Computed values

According to r²SCAN on r²SCAN+rVV10 geometries, a surface N atom (bonded to 2 Si, and to Si of the adsorbate; 0.1 Å below the adsorbate-free surface's top heavy atom) beside reacted SiMe2(NMe2)2 (split into C6H17N2Si (on N and Si) and H (on N)) on clean β-Si3N4(0001) slab (coverage 0.67 per nm²) (remark: the surface is metastable, as it has a lower form; other products may be lower) has a ground-state Bader charge of N of -2.25 e and a final-state Bader charge of N, including the core-hole charge of -1.69 e.